Formula, Space group, Case, Method, Remark, Result
amorphous InGaZnO_x (In/Ga/Zn molar ratio 10/1/1), -, "O atom (bonded to 3 In and 1 Ga; 2.38 Å from the defect) at an O vacancy holding two H (charge +2; as one H on metal and a hydroxyl; the missing O was bonded to 2 In and 1 Ga; nearest metals Ga at 1.8 Å, In at 2.0 Å, In at 2.3 Å, In at 3.2 Å and In at 3.5 Å)", r²SCAN, "not checked against measurements; a learned potential made the glass; without the cell's charged background, about 0.2 eV higher per unit of positive charge; with the core hole its sign may differ", initial-state O 1s binding-energy shift (relative to its element's mean in the defect-free film) 0.93 eV; initial-state O 1s binding-energy shift (relative to the same atom without the defect) 0.65 eV
hydroxylated α-Al₂O₃(0001) with a bridging OH density of 15.3 nm⁻², -, "band of the bend of OH bonded to two Al (mixed with the bend of OH bonded to two Al and Hf; the 2nd highest in wavenumber of 3 such; 5 modes per cell) at the reacting site before the step O-H* + (O)2HfCl2* → (O)3HfCl* + HCl (earlier: HfCl4 binds at O-H and loses Cl as HCl, then the grafted group loses Cl as HCl to another O-H), 1.4 nm² cell", GGA-PBEsol, such values missed their lab check in r2SCAN+rVV10, harmonic wavenumber (intensity-weighted mean) 883 cm-1
pristine β-Ga₂O₃(010), -, "etch step *OH + *OH → *O + H2O(g) (H2O forming from OH and a neighbouring OH; once the site has reacted with 2 HCl), 1.37 nm² cell", HSE06-D3(BJ)//r2SCAN+rVV10, "the initial surface may have a lower form; the surface is metastable, as it has a lower form", "calculated gap of the thin slab with its surface states (before the step) 3.04 eV; highest occupied level of the slab (before the step, relative to vacuum) -6.97 eV; lowest unoccupied level of the slab (before the step, relative to vacuum) -3.92 eV"
alpha-quartz SiO₂, -, "defect pair of Ga incorporated on the Si sublattice and S incorporated on the O sublattice, charge +2, spin 1/2, about C1 symmetry, nucleus: Si with 3 O at 1.58 to 1.60 Å and 1 S at 2.35 Å, 2.35 Å from the atom with the most spin", r2SCAN on HSE06 geometries, the isotropic part lacks core polarization, isotropic ²⁹Si hyperfine coupling a 23.8 MHz; axial ²⁹Si hyperfine coupling b (A∥ = a + 2b) 1.03 MHz
3C-SiC, F-43m, "W on Si's site, net spin 0 μB at charge +2 and 1 μB at charge +1", DD-r2SCAN, such values missed their lab check, vertical emission energy if radiative (electron capture at charge +2) 1.06 eV; vertical photoionization energy (electron release from charge +1) 1.73 eV; vertical emission energy if radiative (hole capture at charge +1) 0.87 eV; vertical photoionization energy (hole release from charge +2) 1.54 eV
orthorhombic IrSi, Pnma, "Fe incorporated on the Si sublattice, rich limits set by the pure elements or spontaneous vacancies, ignoring other compounds", optB86b-vdW on r2SCAN geometries, not checked against measurements, "solution energy (Ir-rich, Fe from bulk Fe) 1.22 eV; solution energy (Si-rich, Fe from bulk Fe) 2.52 eV"
Ru(101̄0) with 1.1 Cl/nm² on the terrace, -, "etch step *RuOCl2 + *Cl → RuOCl3(g) (the Ru is an adatom, and takes Cl from the terrace), 0.92 nm² cell", rev-vdW-DF2//r2SCAN+rVV10, not checked against measurements; its electronic state is in doubt; r2SCAN+rVV10's magnetism here may be an artefact; the open-shell product is less sure, reaction energy (to the separated products) 7.85 eV; desorption energy of the gaseous product 7.42 eV
pristine tungsten (110) substrate, -, "O atom (bonded to C, and to 2 W of the surface; one of 2 alike) of intact adsorbed W(CO)6, coverage 0.88 per nm²", r2SCAN+rVV10, "partly dissociated, with a bond stretched by over 18%; at best metastable, as a reacted form is lower", bond length O-C 1.38 Å; shortest bond length O-W (to the surface) 2.10 Å; longest bond length O-W (to the surface) 2.37 Å; height above the adsorbate-free surface's top heavy atom 1.8 Å
bare monoclinic HfO2(001), -, "ordered monolayer of the carboxylic acid C13H10O2 (R-COOH → RCOO* + H*, R = biphenyl-4-yl, H* on a surface anion), 3.79 molecules per nm², 2 per cell", BEEF-vdW on rev-vdW-DF2 geometries, not checked against measurements; the surface may rebuild to a lower form; includes a rearrangement of the surface, "reaction energy per molecule (from the uncoated surface and the gas, negative if favourable) -2.29 eV"
clean GaN(101̄0) surface, -, "reaction C3H8(g) → CH(CH3)2* + H* (dissociative adsorption; CH(CH3)2 goes to the Ga atom and H to the N atom) at two top atoms that face each other across a trough (bare Ga and bare N), 1.32 nm² cell", transition-state theory on RPBE//r2SCAN+rVV10, r2SCAN+rVV10 missed its lab check on barriers, "log10 of the rate of crossing the barrier in s⁻¹ (from the gas at 1 Torr, per free site, 700 °C) -4.6; log10 of the rate of crossing the barrier in s⁻¹ (from the gas at 1 Torr, per free site, 900 °C) -3.4; log10 of the rate of crossing the barrier in s⁻¹ (from the gas at 1 Torr, per free site, 1100 °C) -2.6"
product complex of the gas-phase ligand exchange MoO2(acac)2 + SiH2I2 → MoO2(acac)I + SiH2IOC(CH3)(CHC(CH3)(O)), -, singlet; acac: acetylacetonate, PW6B95-D3(BJ)//ωB97X-D3(BJ), not checked against measurements, enthalpy at 298 K relative to the separated reactants -56.9 kJ/mol
amorphous InGaZnO₄ with no adsorbates or capping groups, -, "etch step (*Br)(*OH)GaBr2 → the surface without it + GaBr3(g) (GaBr3 leaving; once the site has reacted with 3 HBr), at the Ga that starts bonded to O at 1.93, Br at 2.28, Br at 2.28 and Br at 2.39 Å, whose 1.93 Å bond breaks, 1.16 nm² cell", r2SCAN+rVV10, it's only for a move to another site; one patch of a glass that a learned potential made; the saddle may be that of another motion; so low a frequency is only rough, lower bound on the transition state's imaginary frequency 18 cm-1